formula & space group & system & method & result \\
\hline
α-quartz O2Si & P3_121, trigonal & (0001) in-plane biaxial strain of +2%, no out-of-plane cell relaxation & non-SCC DFTB (tight binding) & energy relative to the unstrained cell 2.269 meV/atom; mean in-plane stress, positive in tension 1.417 GPa \\
ordered In0.5Al0.5P & P-4m2, tetragonal & uniaxial [100] strain of -3.6%, laterally clamped & GGA-PBEsol & energy relative to the unstrained cell 13.25 meV/atom; uniaxial stress, positive in tension -5.268 GPa \\